DFT results

Ce1 Rb1 S4 Si1 [P2<sub>1</sub>, #4] by r2SCAN+rVV10 -> net moment 0.14 μB/atom
Al1 Cl2 Fe1 O2 [Pmm2, #25] by r2SCAN+U+rVV10 -> net moment 0.00 μB/atom